Calculated properties

At the r²SCAN level, transgranular (lattice) diffusion of C in fcc Cu (remark: this method missed its lab check) shows a Qd, including any defect formation of 1.16 eV.
According to RPBE, Ir self-diffusion along the coincidence interface of Ir(111) with bcc Ta(110) (surface cell ratio 6:5, misorientation 19.5°, Ta strain ε1 = 0.8%, ε2 = -1.3%) (remark: the same calculation in r2SCAN missed its lab check; an idealized interface; metastable, as the host can rebuild around the defect) has a Q = E_f + Em along [-101] (E_f = 0 if no defect must form) of 2.72 eV and a Q = E_f + Em along [1-21] (E_f = 0 if no defect must form) of 2.77 eV.
At the PBEsol level, diffusive transport of germanium in the bulk of rhodium (remark: the same calculation in r2SCAN missed its lab check) shows a Qd, including any defect formation of 3.45 eV.
According to RPBE, Cl diffusion along the coincidence interface of Cu(111) with N-terminated WC-type TaN(0001) (matched at 4:3 surface cells, rotated by 30°, TaN strained by -0.6% and -0.6%) (remark: the same calculation in r2SCAN missed its lab check; an idealized interface) has a Q = E_f + Em along [-101] (E_f = 0 if no defect must form) of 0.67 eV, a Q = E_f + Em along [1-21] (E_f = 0 if no defect must form) of 0.67 eV, an activation energy difference relative to bulk diffusion, along the easiest direction of -0.58 eV and an activation energy in the easiest direction minus the bulk value, plus the segregation energy of -1.09 eV.